Calculated properties

[r2SCAN] TiPdZn6 (P4/mmm): average Bader charge of Ti = 1.21 e, average Bader charge of Pd = -0.66 e, average Bader charge of Zn = -0.09 e
[r2SCAN] Cu₂Zn₃Zr₃ (No. 189): optical dielectric constant (real part, 633 nm) = -4.0, dielectric loss factor ε″ at 633 nm wavelength = 20
[r2SCAN] GaNiZn (No. 38): Vzz at the Ni nucleus = -3.11 ×10²¹ V/m², Ni-site field-gradient asymmetry parameter = 0.14, size of the Ni NMR quadrupolar coupling CQ = 12.2 MHz, highest-frequency Ni NQR line = 6.11 MHz
[r2SCAN] Ag2Au9Sn (P4/mmm): unscreened Drude plasma frequency ħω_p = 6.83 eV, smallest principal Drude plasma energy ħω_p = 6.59 eV, localised surface plasmon Q factor (−ε1/ε2) for 633 nm light = 1.5, percentage of solar radiation absorbed by an opaque slab = 23 %, luminous transmittance T_lum for a 10 nm thin film = 37 %, hyperbolic bandwidth = 0.00 eV
[r2SCAN] As₂LaPd (No. 63): ΔEf = -1.06 eV/atom
[r2SCAN] Nb₂SnTi (No. 40): 5p orbital population per Sn atom (occupied states) = 3.0, band center ε_5p − EF of occupied Sn states = -3.16 eV
[r2SCAN] N₆Sr₅Ti₂ (No. 2): energy above hull (E_hull) = 0.0 meV/atom, cohesive energy Ec = 4.92 eV/atom, mass density = 4.50 g/cm³
[r2SCAN] MoGa3 (C2/m): absorption cross section per unit volume of a small sphere in water from 400 to 700 nm = 5.6 μm²/μm³, absorption cross section per unit volume of a small sphere in water from 700 to 1350 nm = 1.8 μm²/μm³